At the PET-OMAD-S (machine-learned potential) level, trigonal WHfCN [P3m1, no. 156] shows a shear modulus (Hill average) of 172.4 GPa, a Young's modulus (Hill average) of 430.6 GPa, an elastic constant C11 of 523.8 GPa, an elastic constant C12 of 140.4 GPa, an elastic constant C13 of 154.6 GPa and an elastic constant C33 of 639.7 GPa.